Computed values

We ran DFT-r2SCAN on stannite-type Cu$_2$ZnSiTe$_4$ and found that its lattice thermal conductivity in its best direction at 300 K by the Boltzmann equation in r2SCAN is 9.29 W/(m K). We ran DFT-r2SCAN on orthorhombic Sr$_2$ScGaO$_5$ (space group Ima2, #46) and found that its lattice thermal conductivity in its best direction at 300 K by the Boltzmann equation in r2SCAN is 3.14 W/(m K). We ran DFT-r2SCAN on Lu2UO6 (space group P321) (temperature: 300) and found that its lattice thermal conductivity in its best direction at 300 K by the Boltzmann equation in r2SCAN is 4.32 W/(m K), its mean lattice thermal conductivity with one isotope of each element at 300 K by the Boltzmann equation in r2SCAN is 4.02 W/(m K), its share of the heat-carrying phonons' scattering that is by four-phonon collisions at 300 K by the Boltzmann equation in r2SCAN is 2.9 %, its free path beyond which half of the heat is carried at 300 K by the Boltzmann equation in r2SCAN is 51.4 nm, its lattice thermal conductivity along a at 300 K by the Boltzmann equation in r2SCAN is 3.85 W/(m K) and its lattice thermal conductivity along b at 300 K by the Boltzmann equation in r2SCAN is 3.85 W/(m K). When rutile SnO$_2$ (space group P4$_2$/mnm, #136) is calculated with DFT-r2SCAN, the lattice thermal conductivity in its best direction at 300 K by the Boltzmann equation in r2SCAN is 59.92 W/(m K) and the rise in the lattice thermal conductivity in r2SCAN at 300 K with one isotope of each element is 5.7 %. When ZnTe (space group F-43m) (temperature: 300) is calculated with r2SCAN+rVV10, the lattice thermal conductivity in its best direction at 300 K by the Boltzmann equation in r2SCAN is 20.56 W/(m K), the mean lattice thermal conductivity with one isotope of each element at 300 K by the Boltzmann equation in r2SCAN is 21.50 W/(m K), the share of the heat-carrying phonons' scattering that is by four-phonon collisions at 300 K by the Boltzmann equation in r2SCAN is 26.8 %, the free path beyond which half of the heat is carried at 300 K by the Boltzmann equation in r2SCAN is 457.7 nm, the lattice thermal conductivity along a at 300 K by the Boltzmann equation in r2SCAN is 20.56 W/(m K) and the lattice thermal conductivity along b at 300 K by the Boltzmann equation in r2SCAN is 20.56 W/(m K). As measured, ZnTe (F-43m) has a thermal conductivity of 0.18 W/(cm K) (300 K, lattice part). When zincblende CdS (space group F$\bar{4}$3m, #216) (temperature: 300) is calculated with r2SCAN+rVV10, the lattice thermal conductivity in its best direction at 300 K by the Boltzmann equation in r2SCAN is 12.69 W/(m K), the mean lattice thermal conductivity with one isotope of each element at 300 K by the Boltzmann equation in r2SCAN is 13.35 W/(m K), the share of the heat-carrying phonons' scattering that is by four-phonon collisions at 300 K by the Boltzmann equation in r2SCAN is 36.0 %, the free path beyond which half of the heat is carried at 300 K by the Boltzmann equation in r2SCAN is 132.2 nm, the lattice thermal conductivity along a at 300 K by the Boltzmann equation in r2SCAN is 12.69 W/(m K) and the lattice thermal conductivity along b at 300 K by the Boltzmann equation in r2SCAN is 12.69 W/(m K). Experimentally, CdS (greenockite, P63mc) has a thermal conductivity of 14 W/(m K) (in the basal plane). When cubic PbCd$_6$O$_8$ (space group Fm$\bar{3}$m, #225) is calculated with DFT-r2SCAN, the lattice thermal conductivity in its best direction at 300 K by the Boltzmann equation in r2SCAN is 3.76 W/(m K). We ran DFT-r2SCAN on LiAlSe2 (space group Pna21) and found that its lattice thermal conductivity in its best direction at 300 K by the Boltzmann equation in r2SCAN is 9.81 W/(m K).